Computed values

OsTm4NdTe4 (Cm), compare: mixture / RPBE (remark: 4f moments left out) / maximum local magnetic moment (RPBE) 0.02 μ_B